First-principles data

compound & symmetry & functional & E$_{f}$ [eV/atom] \\
\hline
MnCuO$_{2}$ & C2/m, No. 12 & r²SCAN+U+rVV10 & -1.49 \\